Computed values

KNO₂ (potassium nitrite) [P2₁/c, no. 14] was studied in HSE06 hybrid DFT, where its theoretical bandgap energy equals 4.49 eV.
TlRhSnBr₆ [C2, no. 5] was studied in HSE06 hybrid DFT, where its theoretical bandgap energy equals 2.08 eV.